DFT results

r2SCAN predicts that the titanium tantalum boride TiTa3B4 (Amm2, No. 38) has a net moment of 0.00 μB/atom.
r2SCAN predicts that the praseodymium rhodium germanide PrRh3Ge7 (P4bm, No. 100) (remark: 4f moments left out) has a net moment of 0.00 μB/atom.